DFT results

At the r2SCAN level, black dioptase (copper(II) metasilicate) shows a largest sphere-integrated spin magnetisation of 0.67 μ_B. According to r2SCAN, IrNi2Ti (P4/mmm, tetragonal) has an average volume per atom of 12.5 Å³ per atom. According to HSE06, Sr3Ga3N5 (P-1) has a theoretical minimum direct band gap of 2.56 eV and a theoretical band gap in the presence of spin-orbit coupling of 2.56 eV. At the r2SCAN+rVV10 level, CsCu2Sc3Te6 (C2/m) shows an average volume per atom of 29.0 Å³ per atom. According to r2SCAN+rVV10, Cs2PuCl6 (P-3m1) has a nearest-neighbour Pu–Cl distance of 2.60 Å and a nearest-neighbour Cs–Cl distance of 3.63 Å. At the r2SCAN level, C2Fr2Pd (P-3m1, trigonal) shows an average volume per atom of 30.8 Å³ per atom. At the r2SCAN+rVV10 level, Se2SrTe (Pm, monoclinic) shows a strontium electric field gradient (V_zz) of -0.92 ×10²¹ V/m², an EFG asymmetry parameter η at the Sr site of 0.43, a magnitude of the Sr quadrupole coupling constant of 6.75 MHz, a max. NQR freq. (Sr) of 1.11 MHz, a tellurium electric field gradient (V_zz) of -69.4 ×10²¹ V/m² and an EFG asymmetry parameter η at the Te site of 0.31. At the r2SCAN level, CuMg3Pd (Cmcm, orthorhombic) shows a copper electric field gradient (V_zz) of 0.38 ×10²¹ V/m², an EFG asymmetry parameter η at the Cu site of 0.06, a magnitude of the Cu quadrupole coupling constant of 2.02 MHz and a max. NQR freq. (Cu) of 1.01 MHz. According to r2SCAN, ScMn6Sn4Ge2 (Amm2) has an electronic density of states at the Fermi level N(E_F) of 0.42 per eV per atom. At the r2SCAN level, Sc3Ga4 (I4/mmm) shows a per-atom electron population of the occupied Sc(3d) states of 1.9, an occupied Sc 3d band center relative to the Fermi level of -1.75 eV, a per-atom electron population of the occupied Ga(4s) states of 1.1, an occupied Ga 4s band center relative to the Fermi level of -6.58 eV, a per-atom electron population of the occupied Ga(4p) states of 2.4 and an occupied Ga 4p band center relative to the Fermi level of -2.78 eV. At the r2SCAN+rVV10 level, Ba3Ga2Se6 (C2/c) shows a bulk-to-shear modulus ratio of 1.94, a longitudinal acoustic velocity of 3.30 km/s, a v_t of 1.82 km/s, a mean sound velocity v_m of 2.03 km/s, a θ_Debye of 195 K and a minimum lattice thermal conductivity κ_min of 0.40 W/m·K. At the r2SCAN+rVV10 level, Eu2Na3Sb3Sr (Amm2, orthorhombic) shows a theoretical electronic band gap of 0.00 eV.